DFT results

1. TiBeSi (titanium beryllium silicide) (#194), (11-28)-oriented surface: DFT-r2SCAN surface energy 2.09 J/m2
2. CaY<sub>4</sub>Sb<sub>4</sub>Te (#139): DFT-PBEsol formation energy -1.28 eV/atom
3. beryllium aluminum oxide (#227): DFT-r2SCAN electronic permittivity by r2SCAN 2.99
4. La<sub>2</sub>SiTe<sub>2</sub> (#11): DFT-r2SCAN formation energy -1.39 eV/atom
5. stannic oxide (#62): DFT-r2SCAN magnetic moment 0.00 μB/atom
6. Al7CrTa16O48 (Cmmm): DFT-r2SCAN largest atomic moment 2.44 μB, magnetisation 0.00 T, lead of parallel spins over the best other order -48 meV per magnetic atom
7. GeAsS<sub>3</sub>F (#12): HSE06+D3 calculated least direct gap 3.16 eV, density 3.29 g/cm³
8. elpasolite K<sub>2</sub>NaCrF<sub>6</sub>: r2SCAN+U (remark: the magnetic order is undecided) magnetic moment 0.30 μB/atom
9. BiRhO<sub>3</sub> (bismuth rhodium oxide) (#87): DFT-r2SCAN formation energy -1.01 eV/atom
10. Ac<sub>4</sub>Si<sub>3</sub> (actinium silicide) (#220), (310)-oriented surface: r2SCAN+rVV10 surface energy 1.09 J/m2
11. Ba<sub>4</sub>Ru<sub>3</sub>O<sub>10</sub> (barium ruthenium oxide) (#64): DFT-r2SCAN formation energy -2.16 eV/atom
12. Nb2Ni3Si (R-3m): DFT-r2SCAN shear modulus 123 GPa, Young's modulus 312 GPa